Relaxed structures from a DFT study of Ta on Si's site at the C core of the basal 90° Shockley partial in SiC (P63mc)

They can include metastable forms and reference structures, such as a clean host or a free molecule. Learned potentials proposed many of the starting structures, and made any amorphous part.

The defect in the dipole's cell (C448Si447Ta, net moment 1 μB), relaxed in r2SCAN:
896
Lattice="19.5527 -20.1928 -1.5565 17.7566 20.1928 1.5522 0 0 12.3107" pbc="T T T"
C 8.887 -5.507 -0.058
Si 8.947 -2.407 -0.149
C 17.578 -17.965 -0.013
Si 19.369 -17.342 -0.008
C 19.454 -15.449 -0.01
Si 15.939 -14.796 -0.011
Si 21.242 -14.823 -0.011
C 15.97 -12.906 -0.011
C 21.283 -12.921 -0.013
Si 14.206 -12.276 -0.012
Si 19.512 -12.289 -0.012
Si 24.852 -12.307 -0.02
C 14.205 -10.403 -0.013
C 19.522 -10.397 -0.012
C 24.865 -10.396 -0.015
Si 12.43 -9.792 -0.014
Si 17.744 -9.768 -0.011
Si 23.084 -9.755 -0.013
Si 28.433 -9.757 -0.017
C 12.412 -7.918 -0.019
C 17.723 -7.877 -0.01
C 23.077 -7.844 -0.011
C 28.443 -7.828 -0.01
Si 8.882 -7.356 -0.033
Si 14.172 -7.285 -0.013
Si 19.492 -7.243 -0.01
Si 24.859 -7.197 -0.009
Si 30.235 -7.203 -0.018
C 14.131 -5.408 -0.01
C 19.44 -5.353 -0.009
C 24.831 -5.285 -0.004
C 30.261 -5.286 -0.021
Si 10.643 -4.895 -0.015
Si 5.408 -4.814 -0.018
Si 15.876 -4.751 -0.01
Si 21.204 -4.707 -0.01
Si 32.082 -4.688 -0.012
Si 26.62 -4.617 0.03
C 10.639 -3.062 0.001
C 5.489 -2.928 -0.014
C 15.774 -2.859 -0.005
C 21.091 -2.812 -0.013
C 32.164 -2.782 -0.016
Si 13.987 -2.254 -0.003
Si 3.788 -2.239 0.014
Si 19.272 -2.199 -0.008
Si 24.644 -2.115 0.011
Si 30.376 -2.106 -0.029
C 13.77 -0.363 0.011
C 19.064 -0.314 -0.004
C 36.011 -0.303 -0.005
C 26.565 -2.683 0.091
C 4.051 -0.346 0.075
Si 5.926 0.243 0.127
Si 11.97 0.244 0.116
Si 27.171 0.538 0.37
Si 9.377 0.204 1.249
C 8.059 -3.043 1.385
Si 25.081 0.535 1.402
C 8.96 2.099 1.426
C 20.229 -17.98 1.534
Si 22.037 -17.362 1.538
C 22.118 -15.465 1.53
C 16.806 -15.433 1.527
Si 18.584 -14.809 1.527
Si 23.917 -14.849 1.522
C 13.326 -12.884 1.528
C 18.623 -12.913 1.527
C 23.952 -12.937 1.521
Si 16.857 -12.283 1.526
Si 22.178 -12.295 1.525
C 11.549 -10.412 1.526
C 16.86 -10.4 1.526
C 22.191 -10.394 1.526
C 27.539 -10.404 1.522
Si 9.773 -9.81 1.524
Si 15.085 -9.778 1.526
Si 20.409 -9.763 1.527
Si 25.76 -9.752 1.524
C 9.765 -7.945 1.513
C 15.064 -7.895 1.525
C 20.393 -7.863 1.528
C 25.763 -7.83 1.528
Si 11.53 -7.329 1.527
Si 16.826 -7.258 1.527
Si 22.169 -7.226 1.528
Si 27.55 -7.185 1.534
C 6.253 -5.461 1.52
C 11.51 -5.468 1.531
C 16.774 -5.373 1.529
C 22.121 -5.331 1.53
C 27.558 -5.266 1.546
Si 8.024 -4.888 1.467
Si 13.242 -4.788 1.528
Si 18.529 -4.727 1.529
Si 23.894 -4.675 1.532
Si 29.386 -4.654 1.532
C 2.888 -2.871 1.545
C 13.164 -2.895 1.537
C 18.414 -2.834 1.53
C 23.778 -2.781 1.534
C 29.456 -2.757 1.533
Si 6.365 -2.362 1.536
Si 11.391 -2.31 1.532
Si 16.611 -2.218 1.536
Si 21.942 -2.175 1.531
Si 33.118 -2.172 1.527
C 21.698 -0.293 1.528
C 33.361 -0.28 1.501
Si 19.899 0.328 1.537
Si 35.161 0.336 1.525
Si 29.927 0.395 1.524
C 14.38 2.179 1.544
C 19.726 2.22 1.538
C 24.911 2.386 1.55
Si 5.177 2.798 1.548
Si 10.745 2.766 1.518
Si 16.154 2.822 1.54
Si 21.47 2.865 1.537
Si 31.858 2.894 1.544
C 5.246 4.699 1.537
C 10.683 4.668 1.529
C 16.067 4.713 1.539
C 21.396 4.749 1.543
C 31.921 4.779 1.543
Si 7.053 5.312 1.51
Si 12.468 5.319 1.535
Si 17.838 5.355 1.54
Si 28.426 5.457 1.548
C 7.076 7.234 1.526
C 12.443 7.23 1.538
C 17.798 7.251 1.542
C 23.118 7.282 1.547
C 28.426 7.321 1.542
Si 10.654 7.861 1.537
Si 16.013 7.871 1.541
Si 21.341 7.886 1.544
Si 26.651 7.914 1.548
C 10.658 9.778 1.541
C 16.007 9.766 1.543
C 21.329 9.764 1.542
C 26.644 9.775 1.539
Si 14.23 10.404 1.543
Si 19.558 10.396 1.543
Si 24.867 10.381 1.541
C 24.865 12.249 1.537
C 14.252 12.311 1.546
C 19.572 12.287 1.545
Si 16.041 12.931 1.546
Si 21.347 12.898 1.543
C 16.096 14.825 1.549
C 21.389 14.78 1.545
Si 27.663 -2.092 1.607
C 11.139 -0.418 1.621
C 1.343 -0.317 1.553
C 16.391 -0.332 1.55
Si 3.149 0.303 1.571
Si 14.568 0.286 1.571
C 3.35 2.194 1.553
C 30.083 2.288 1.558
Si 26.663 2.991 1.601
C 26.665 4.846 1.573
Si 23.147 5.403 1.55
Si 17.892 15.45 1.55
C 18.005 17.346 1.557
Si 16.257 17.995 1.553
C 28.157 -0.239 1.737
C 6.737 -0.527 1.767
C 8.26 -0.533 2.501
Si 8.802 -2.362 2.92
Si 8.883 -7.345 3.049
C 8.878 -5.486 3.026
Si 24.686 -2.119 3.043
C 24.414 -0.237 2.999
C 30.82 -0.248 3.014
Si 22.559 0.36 3.046
Si 7.935 2.727 2.977
C 7.95 4.648 3.027
C 17.574 -17.964 3.066
Si 19.365 -17.341 3.07
C 19.452 -15.448 3.067
Si 15.949 -14.783 3.067
Si 21.24 -14.822 3.067
C 15.977 -12.899 3.067
C 21.282 -12.92 3.064
Si 14.209 -12.279 3.068
Si 19.511 -12.288 3.066
Si 24.853 -12.309 3.057
C 14.207 -10.406 3.066
C 19.521 -10.397 3.066
C 24.867 -10.397 3.063
Si 12.433 -9.797 3.064
Si 17.742 -9.768 3.066
Si 23.085 -9.755 3.065
Si 28.433 -9.756 3.063
C 12.42 -7.929 3.06
C 17.721 -7.876 3.066
C 23.078 -7.845 3.067
C 28.443 -7.827 3.073
Si 14.175 -7.286 3.062
Si 19.491 -7.243 3.067
Si 24.86 -7.198 3.067
Si 30.235 -7.203 3.075
C 14.135 -5.408 3.062
C 19.437 -5.354 3.068
C 24.834 -5.288 3.068
C 30.263 -5.286 3.083
Si 5.407 -4.821 3.069
Si 10.617 -4.836 3.051
Si 15.876 -4.748 3.067
Si 21.202 -4.709 3.068
Si 32.089 -4.695 3.074
Si 26.623 -4.619 3.075
C 5.491 -2.942 3.081
C 10.571 -2.942 3.058
C 15.772 -2.854 3.073
C 21.083 -2.816 3.067
C 32.184 -2.801 3.079
C 26.574 -2.687 3.078
Si 3.781 -2.248 3.085
Si 13.981 -2.247 3.08
Si 19.266 -2.2 3.069
Si 30.414 -2.111 3.07
C 13.701 -0.364 3.132
C 3.968 -0.35 3.114
C 19.05 -0.316 3.067
C 36 -0.302 3.076
Si 0.502 0.321 3.095
Si 17.25 0.311 3.077
Si 32.564 0.361 3.052
C 6.063 2.132 3.071
C 11.66 2.126 3.084
C 17.071 2.204 3.077
C 22.355 2.246 3.079
C 32.71 2.255 3.076
C 27.527 2.377 3.148
Si 13.453 2.785 3.085
Si 18.826 2.843 3.075
Si 24.071 2.929 3.1
Si 34.485 2.87 3.077
Si 29.277 2.999 3.093
C 13.376 4.684 3.077
C 18.741 4.73 3.078
C 24.031 4.801 3.1
C 29.3 4.851 3.082
Si 9.755 5.287 3.063
Si 15.157 5.336 3.079
Si 20.5 5.373 3.081
Si 25.783 5.444 3.107
Si 31.07 5.435 3.082
C 9.756 7.215 3.073
C 15.122 7.24 3.08
C 20.463 7.262 3.082
C 25.77 7.31 3.091
Si 7.976 7.868 3.068
Si 13.333 7.863 3.079
Si 18.683 7.878 3.08
Si 23.994 7.902 3.086
Si 29.31 7.917 3.082
C 13.332 9.77 3.082
C 18.672 9.765 3.081
C 23.983 9.769 3.08
Si 11.554 10.424 3.08
Si 16.899 10.4 3.082
Si 22.21 10.389 3.081
C 11.569 12.347 3.084
C 16.919 12.298 3.084
C 22.215 12.268 3.081
Si 18.7 12.918 3.085
Si 23.988 12.864 3.076
Si 13.367 12.954 3.083
C 18.753 14.808 3.088
C 13.413 14.853 3.085
Si 20.538 15.427 3.087
Si 15.223 15.468 3.088
C 15.329 17.366 3.089
Si 18.91 17.979 3.097
Si 5.759 0.241 3.153
Si 11.818 0.226 3.194
Si 27.877 0.565 3.443
Si 8.325 0.216 4.299
C 8.054 -3.01 4.507
Si 29.97 0.541 4.472
C 8.789 2.086 4.504
C 20.229 -17.978 4.608
Si 22.035 -17.358 4.612
C 22.117 -15.463 4.604
C 16.804 -15.435 4.606
Si 18.583 -14.81 4.607
Si 23.917 -14.847 4.597
C 13.323 -12.89 4.607
C 18.623 -12.914 4.606
C 23.953 -12.936 4.597
Si 16.857 -12.283 4.606
Si 22.178 -12.295 4.602
C 11.55 -10.412 4.603
C 16.86 -10.4 4.605
C 22.191 -10.394 4.604
C 27.537 -10.404 4.599
Si 9.774 -9.811 4.6
Si 15.085 -9.777 4.604
Si 20.41 -9.762 4.604
Si 25.76 -9.75 4.602
C 9.767 -7.948 4.586
C 15.064 -7.894 4.602
C 20.395 -7.861 4.605
C 25.761 -7.827 4.607
Si 11.53 -7.327 4.59
Si 16.826 -7.259 4.604
Si 22.171 -7.223 4.605
Si 27.545 -7.176 4.612
C 6.256 -5.464 4.601
C 11.51 -5.463 4.581
C 16.775 -5.374 4.605
C 22.128 -5.326 4.606
C 27.536 -5.242 4.625
Si 8.02 -4.872 4.561
Si 13.25 -4.801 4.601
Si 18.529 -4.728 4.607
Si 23.905 -4.668 4.605
Si 29.34 -4.603 4.609
C 2.889 -2.865 4.625
C 13.184 -2.919 4.608
C 18.416 -2.835 4.608
C 23.813 -2.766 4.597
C 29.338 -2.629 4.605
Si 11.417 -2.365 4.621
Si 6.373 -2.3 4.616
Si 16.617 -2.219 4.611
Si 21.954 -2.173 4.599
Si 33.128 -2.173 4.609
C 1.357 -0.317 4.643
C 16.415 -0.332 4.615
C 21.699 -0.293 4.575
C 33.361 -0.281 4.607
Si 14.607 0.287 4.629
Si 19.899 0.327 4.595
Si 35.159 0.337 4.618
Si 25.121 0.387 4.598
C 3.364 2.189 4.636
C 14.398 2.181 4.618
C 19.721 2.22 4.613
C 24.958 2.285 4.631
C 30.141 2.391 4.621
Si 10.678 2.694 4.594
Si 5.196 2.784 4.63
Si 16.162 2.825 4.617
Si 21.463 2.865 4.615
Si 31.892 2.936 4.618
C 10.65 4.629 4.605
C 5.252 4.69 4.616
C 16.072 4.715 4.616
C 21.394 4.751 4.619
C 26.663 4.833 4.649
C 31.941 4.808 4.619
Si 7.059 5.301 4.588
Si 12.451 5.3 4.613
Si 17.84 5.357 4.618
Si 23.14 5.416 4.626
Si 28.426 5.447 4.631
C 7.078 7.227 4.603
C 12.434 7.22 4.616
C 17.799 7.252 4.619
C 23.114 7.29 4.624
C 28.426 7.315 4.623
Si 10.652 7.863 4.611
Si 16.014 7.871 4.618
Si 21.339 7.889 4.621
Si 26.651 7.913 4.627
C 10.658 9.779 4.617
C 16.007 9.767 4.62
C 21.327 9.766 4.62
C 26.644 9.773 4.617
Si 14.23 10.407 4.619
Si 19.557 10.396 4.621
Si 24.868 10.382 4.618
C 14.252 12.314 4.622
C 19.571 12.286 4.623
C 24.867 12.252 4.614
Si 16.041 12.932 4.623
Si 21.345 12.896 4.621
C 16.096 14.826 4.626
C 21.387 14.778 4.624
Si 17.892 15.451 4.628
C 18.004 17.35 4.634
Si 16.253 17.995 4.631
Si 27.381 -2.063 4.673
C 6.584 -0.402 4.698
Si 3.176 0.298 4.67
Si 26.669 2.973 4.675
C 11.018 -0.533 4.814
C 26.896 -0.232 4.798
C 9.48 -0.554 5.5
Si 8.977 -2.387 5.975
C 17.579 -17.965 6.142
Si 19.369 -17.342 6.147
C 19.454 -15.449 6.146
Si 15.939 -14.796 6.144
Si 21.243 -14.823 6.145
C 15.97 -12.906 6.144
C 21.284 -12.921 6.142
Si 14.206 -12.276 6.143
Si 19.512 -12.289 6.143
Si 24.852 -12.308 6.136
C 14.205 -10.403 6.142
C 19.522 -10.397 6.143
C 24.865 -10.396 6.141
Si 12.43 -9.793 6.142
Si 17.744 -9.768 6.143
Si 23.084 -9.755 6.142
Si 28.433 -9.756 6.139
C 12.413 -7.919 6.137
C 17.723 -7.877 6.142
C 23.077 -7.844 6.145
C 28.443 -7.828 6.146
Si 8.884 -7.356 6.122
Si 14.174 -7.287 6.141
Si 19.492 -7.243 6.143
Si 24.859 -7.197 6.146
Si 30.235 -7.203 6.138
C 8.89 -5.506 6.096
C 14.134 -5.412 6.142
C 19.44 -5.354 6.144
C 30.261 -5.286 6.134
Si 10.646 -4.893 6.134
Si 5.408 -4.813 6.138
Si 15.879 -4.753 6.145
Si 21.205 -4.707 6.144
Si 32.082 -4.688 6.144
C 10.655 -3.062 6.141
C 5.49 -2.926 6.144
C 21.092 -2.812 6.14
C 32.164 -2.782 6.139
Si 19.274 -2.199 6.144
Si 30.376 -2.107 6.126
C 19.069 -0.314 6.144
C 24.236 -0.261 6.102
C 30.643 -0.215 6.079
Si 22.492 0.35 6.126
Si 32.497 0.371 6.125
C 11.681 2.133 6.134
C 22.346 2.245 6.149
Si 7.942 2.73 6.087
C 7.953 4.652 6.123
Si 9.752 5.303 6.134
C 9.755 7.225 6.146
Si 7.975 7.871 6.145
C 24.831 -5.285 6.151
Si 26.62 -4.617 6.185
C 15.781 -2.862 6.15
C 26.565 -2.683 6.246
Si 13.997 -2.258 6.151
Si 3.788 -2.238 6.17
Si 24.644 -2.115 6.166
C 13.8 -0.368 6.169
C 4.05 -0.345 6.231
C 36.01 -0.303 6.15
Si 12.007 0.24 6.18
Si 0.497 0.323 6.169
Si 17.259 0.309 6.154
C 6.092 2.144 6.185
C 17.069 2.202 6.158
C 32.698 2.256 6.155
C 27.515 2.354 6.226
Si 13.464 2.798 6.15
Si 18.826 2.84 6.155
Si 24.065 2.933 6.153
Si 29.268 2.947 6.175
Si 34.481 2.867 6.159
C 13.381 4.692 6.152
C 18.741 4.729 6.157
C 24.028 4.802 6.158
C 29.293 4.819 6.168
Si 15.16 5.34 6.154
Si 20.501 5.372 6.159
Si 25.782 5.442 6.18
Si 31.063 5.424 6.16
C 15.124 7.242 6.156
C 20.463 7.261 6.16
C 25.769 7.309 6.167
Si 13.334 7.864 6.154
Si 18.683 7.878 6.159
Si 23.993 7.902 6.163
Si 29.311 7.918 6.16
C 13.334 9.769 6.156
C 18.672 9.765 6.16
C 23.983 9.769 6.158
Si 11.556 10.419 6.157
Si 16.899 10.4 6.159
Si 22.211 10.389 6.159
C 11.575 12.336 6.162
C 16.919 12.299 6.162
C 22.217 12.269 6.159
Si 18.7 12.919 6.162
Si 23.991 12.863 6.155
Si 13.37 12.951 6.163
C 13.418 14.85 6.167
C 18.753 14.809 6.165
Si 20.538 15.43 6.166
Si 15.225 15.467 6.166
C 15.335 17.365 6.17
Si 18.912 17.98 6.177
Si 5.926 0.247 6.284
Si 27.171 0.538 6.526
Si 9.39 0.215 7.341
C 8.075 -3.027 7.524
Si 8.031 -4.877 7.616
C 11.157 -0.443 7.649
Si 25.08 0.535 7.558
C 8.955 2.102 7.562
C 20.23 -17.98 7.69
Si 22.038 -17.362 7.693
C 22.119 -15.465 7.685
C 16.806 -15.433 7.683
Si 18.584 -14.809 7.683
Si 23.919 -14.849 7.678
C 13.326 -12.883 7.683
C 18.623 -12.913 7.682
C 23.953 -12.938 7.677
Si 16.857 -12.283 7.682
Si 22.178 -12.295 7.681
C 11.549 -10.412 7.682
C 16.861 -10.4 7.681
C 22.191 -10.394 7.682
C 27.539 -10.404 7.677
Si 9.773 -9.809 7.68
Si 15.085 -9.779 7.682
Si 20.409 -9.763 7.682
Si 25.76 -9.752 7.68
C 9.765 -7.944 7.668
C 15.065 -7.897 7.68
C 20.393 -7.863 7.683
C 25.762 -7.83 7.684
Si 11.531 -7.329 7.681
Si 16.828 -7.263 7.681
Si 22.168 -7.226 7.683
Si 27.549 -7.185 7.689
C 6.258 -5.456 7.674
C 11.512 -5.467 7.684
C 16.78 -5.381 7.681
C 22.121 -5.331 7.685
C 27.558 -5.266 7.701
Si 13.249 -4.796 7.68
Si 18.533 -4.731 7.683
Si 23.894 -4.675 7.687
Si 29.385 -4.654 7.687
C 2.888 -2.871 7.7
C 13.182 -2.911 7.689
C 18.424 -2.838 7.683
C 23.778 -2.781 7.689
C 29.456 -2.757 7.688
Si 6.375 -2.356 7.687
Si 11.415 -2.329 7.669
Si 16.625 -2.225 7.69
Si 21.942 -2.176 7.686
Si 33.118 -2.173 7.683
C 1.342 -0.317 7.708
C 16.424 -0.338 7.694
C 21.697 -0.294 7.683
C 33.361 -0.28 7.656
Si 3.148 0.303 7.726
Si 14.61 0.275 7.721
Si 19.898 0.326 7.691
Si 35.161 0.336 7.68
Si 29.927 0.395 7.679
C 3.35 2.195 7.708
C 14.378 2.172 7.701
C 19.725 2.219 7.694
C 30.083 2.288 7.713
C 24.911 2.386 7.705
Si 5.178 2.8 7.702
Si 10.724 2.801 7.651
Si 16.151 2.82 7.697
Si 21.469 2.864 7.693
Si 31.858 2.894 7.699
C 5.247 4.7 7.692
C 10.677 4.693 7.668
C 16.068 4.713 7.694
C 21.396 4.749 7.699
C 26.665 4.846 7.728
C 31.921 4.779 7.698
Si 7.054 5.311 7.664
Si 12.469 5.325 7.69
Si 17.838 5.355 7.695
Si 23.147 5.403 7.706
Si 28.426 5.457 7.703
C 7.077 7.233 7.682
C 12.444 7.235 7.693
C 17.799 7.251 7.697
C 23.118 7.282 7.702
C 28.426 7.321 7.698
Si 10.654 7.861 7.69
Si 16.014 7.873 7.696
Si 21.341 7.887 7.699
Si 26.651 7.914 7.704
C 10.658 9.778 7.695
C 16.008 9.767 7.697
C 21.329 9.765 7.698
C 26.644 9.775 7.694
Si 14.23 10.405 7.698
Si 19.558 10.396 7.698
Si 24.867 10.382 7.696
C 24.866 12.249 7.692
C 14.252 12.311 7.701
C 19.572 12.287 7.7
Si 16.041 12.931 7.702
Si 21.347 12.898 7.699
C 16.096 14.825 7.705
C 21.389 14.78 7.701
Si 17.892 15.45 7.706
C 18.004 17.346 7.713
Si 16.256 17.995 7.709
Si 27.662 -2.092 7.762
Si 26.663 2.991 7.757
C 6.748 -0.52 7.92
C 28.157 -0.239 7.892
C 8.292 -0.524 8.64
Si 8.812 -2.355 9.066
Si 7.937 2.718 9.131
C 17.574 -17.964 9.222
Si 19.365 -17.341 9.226
C 19.452 -15.448 9.223
Si 15.949 -14.783 9.222
Si 21.24 -14.822 9.222
C 15.977 -12.898 9.222
C 21.282 -12.92 9.22
Si 14.209 -12.278 9.223
Si 19.511 -12.289 9.221
Si 24.855 -12.31 9.213
C 14.207 -10.406 9.222
C 19.521 -10.397 9.222
C 24.867 -10.398 9.218
Si 12.433 -9.797 9.22
Si 17.743 -9.769 9.221
Si 23.085 -9.756 9.22
Si 28.433 -9.756 9.219
C 12.419 -7.928 9.215
C 17.722 -7.878 9.222
C 23.077 -7.845 9.222
C 28.442 -7.827 9.228
Si 8.884 -7.341 9.202
Si 14.176 -7.288 9.218
Si 19.491 -7.244 9.222
Si 24.859 -7.198 9.223
Si 30.235 -7.203 9.23
C 8.881 -5.478 9.178
C 14.139 -5.411 9.219
C 19.438 -5.356 9.224
C 24.833 -5.288 9.223
C 30.263 -5.287 9.239
Si 5.409 -4.819 9.223
Si 10.622 -4.834 9.204
Si 15.889 -4.764 9.223
Si 21.202 -4.709 9.224
Si 32.089 -4.695 9.23
Si 26.623 -4.619 9.23
C 5.496 -2.94 9.231
C 10.581 -2.93 9.207
C 15.802 -2.886 9.228
C 21.085 -2.817 9.224
C 32.183 -2.801 9.234
C 26.573 -2.687 9.233
Si 14.025 -2.285 9.23
Si 3.784 -2.248 9.238
Si 19.269 -2.202 9.226
Si 24.685 -2.119 9.198
Si 30.414 -2.111 9.225
C 19.054 -0.318 9.225
C 36 -0.302 9.231
C 24.413 -0.237 9.155
C 30.82 -0.248 9.17
Si 17.254 0.307 9.235
Si 22.556 0.359 9.202
Si 32.564 0.361 9.208
C 6.064 2.133 9.225
C 17.069 2.202 9.233
C 22.355 2.246 9.234
C 11.618 2.261 9.216
C 32.71 2.255 9.232
Si 13.442 2.786 9.237
Si 18.824 2.842 9.231
Si 34.485 2.871 9.232
Si 29.277 2.999 9.248
C 7.953 4.643 9.183
C 13.385 4.696 9.23
C 18.741 4.73 9.234
C 29.3 4.851 9.238
Si 9.755 5.292 9.215
Si 15.16 5.343 9.234
Si 20.5 5.373 9.236
Si 31.07 5.435 9.237
C 9.756 7.218 9.228
C 15.125 7.246 9.235
C 20.463 7.262 9.237
C 25.769 7.31 9.246
Si 7.977 7.869 9.224
Si 13.335 7.865 9.234
Si 18.683 7.878 9.236
Si 23.994 7.903 9.241
Si 29.31 7.917 9.237
C 13.333 9.772 9.237
C 18.672 9.765 9.237
C 23.983 9.769 9.236
Si 11.554 10.423 9.235
Si 16.899 10.4 9.237
Si 22.211 10.39 9.237
C 11.569 12.347 9.239
C 16.919 12.299 9.24
C 22.217 12.27 9.237
Si 18.7 12.918 9.24
Si 23.991 12.868 9.231
Si 13.367 12.953 9.239
C 18.754 14.808 9.243
C 13.412 14.853 9.241
Si 20.539 15.427 9.242
Si 15.223 15.468 9.243
C 15.329 17.366 9.245
C 13.833 -0.437 9.26
C 3.97 -0.349 9.266
Si 5.762 0.243 9.304
Si 0.502 0.321 9.25
C 27.527 2.377 9.303
Si 24.071 2.929 9.255
C 24.03 4.801 9.255
Si 25.782 5.444 9.262
Si 18.91 17.98 9.252
Ta 11.8 0.203 9.433
Si 27.876 0.565 9.598
Si 8.332 0.205 10.482
Si 29.97 0.54 10.628
C 9.766 -7.946 10.741
Si 11.529 -7.325 10.745
C 11.508 -5.459 10.739
Si 8.021 -4.869 10.715
C 8.058 -3.006 10.659
C 21.697 -0.294 10.733
C 8.787 2.079 10.67
Si 7.062 5.297 10.744
C 20.229 -17.978 10.763
Si 22.035 -17.359 10.767
C 22.118 -15.464 10.759
C 16.804 -15.435 10.761
Si 18.583 -14.81 10.763
Si 23.917 -14.848 10.753
C 13.323 -12.89 10.762
C 18.623 -12.914 10.761
C 23.953 -12.937 10.752
Si 16.857 -12.282 10.762
Si 22.178 -12.295 10.758
C 11.55 -10.412 10.759
C 16.86 -10.399 10.762
C 22.191 -10.394 10.759
C 27.538 -10.405 10.754
Si 9.773 -9.81 10.754
Si 15.085 -9.777 10.76
Si 20.41 -9.762 10.76
Si 25.76 -9.751 10.758
C 15.064 -7.894 10.76
C 20.395 -7.861 10.761
C 25.761 -7.828 10.762
Si 16.827 -7.262 10.763
Si 22.171 -7.223 10.761
Si 27.545 -7.176 10.767
C 6.257 -5.463 10.755
C 16.778 -5.38 10.766
C 22.128 -5.326 10.762
C 27.535 -5.242 10.78
Si 13.25 -4.801 10.758
Si 18.531 -4.73 10.764
Si 23.905 -4.668 10.761
Si 29.34 -4.603 10.764
C 2.891 -2.865 10.779
C 13.181 -2.919 10.763
C 18.42 -2.838 10.767
C 23.812 -2.766 10.753
C 29.338 -2.629 10.76
Si 11.404 -2.375 10.792
Si 6.373 -2.3 10.768
Si 16.622 -2.225 10.768
Si 21.953 -2.173 10.756
Si 33.128 -2.173 10.765
Si 27.381 -2.063 10.828
C 6.581 -0.403 10.844
C 1.359 -0.317 10.798
C 16.426 -0.338 10.781
C 33.361 -0.282 10.762
Si 3.178 0.298 10.824
Si 14.617 0.281 10.778
Si 19.896 0.326 10.754
Si 35.159 0.337 10.773
Si 25.12 0.387 10.754
C 3.366 2.189 10.792
C 14.392 2.178 10.77
C 19.72 2.219 10.768
C 24.958 2.285 10.787
C 30.141 2.391 10.776
Si 10.655 2.726 10.757
Si 5.199 2.783 10.786
Si 16.159 2.825 10.77
Si 21.462 2.864 10.77
Si 31.892 2.936 10.773
Si 26.669 2.973 10.83
C 10.646 4.648 10.771
C 5.255 4.689 10.772
C 16.072 4.716 10.771
C 21.393 4.75 10.775
C 26.663 4.833 10.804
C 31.941 4.808 10.774
Si 12.454 5.304 10.766
Si 17.84 5.356 10.773
Si 23.14 5.416 10.782
Si 28.426 5.447 10.786
C 7.08 7.225 10.759
C 12.436 7.223 10.771
C 17.8 7.252 10.775
C 23.114 7.29 10.779
C 28.426 7.315 10.779
Si 10.652 7.861 10.768
Si 16.015 7.873 10.774
Si 21.339 7.89 10.776
Si 26.651 7.913 10.782
C 10.658 9.778 10.773
C 16.008 9.768 10.776
C 21.327 9.767 10.775
C 26.644 9.773 10.772
Si 14.23 10.407 10.775
Si 19.557 10.396 10.776
Si 24.869 10.384 10.773
C 14.252 12.314 10.778
C 19.571 12.287 10.778
C 24.868 12.255 10.769
Si 16.041 12.932 10.779
Si 21.346 12.897 10.776
C 16.096 14.826 10.781
C 21.389 14.779 10.779
Si 17.892 15.451 10.783
C 18.004 17.35 10.789
Si 16.253 17.995 10.786
C 26.895 -0.232 10.953
C 10.863 -0.545 11.137
C 9.409 -0.579 11.772
C 30.643 -0.215 12.234
C 24.236 -0.261 12.257
Si 0.498 0.323 12.324
Si 17.251 0.309 12.319
Si 22.492 0.35 12.282
Si 32.497 0.371 12.28
C 6.093 2.14 12.344
C 11.682 2.137 12.296
C 17.068 2.202 12.313
C 22.346 2.246 12.305
C 32.698 2.257 12.311
Si 7.944 2.724 12.256
Si 13.465 2.799 12.301
Si 18.825 2.84 12.31
Si 24.066 2.934 12.309
Si 29.268 2.947 12.331
Si 34.481 2.867 12.314
C 7.955 4.648 12.284
C 13.381 4.692 12.306
C 18.741 4.729 12.312
C 24.028 4.803 12.313
C 29.293 4.82 12.324
Si 9.754 5.298 12.303
Si 15.16 5.34 12.308
Si 20.501 5.372 12.314
Si 25.782 5.442 12.336
Si 31.063 5.424 12.315
C 9.756 7.222 12.308
C 15.124 7.242 12.311
C 20.463 7.261 12.315
C 25.769 7.309 12.323
Si 7.976 7.869 12.302
Si 13.334 7.863 12.309
Si 18.683 7.878 12.314
Si 23.993 7.902 12.318
Si 29.31 7.919 12.315
C 13.334 9.769 12.312
C 18.672 9.765 12.315
C 23.983 9.769 12.313
Si 11.556 10.418 12.313
Si 16.899 10.4 12.315
Si 22.211 10.389 12.314
C 11.575 12.335 12.317
C 16.919 12.299 12.317
C 22.217 12.269 12.314
Si 18.7 12.919 12.317
Si 23.991 12.864 12.31
Si 13.37 12.951 12.319
C 13.418 14.85 12.323
C 18.754 14.809 12.32
Si 20.539 15.43 12.32
Si 15.226 15.467 12.322
C 15.335 17.365 12.325
Si 18.913 17.98 12.332
C 27.515 2.354 12.382
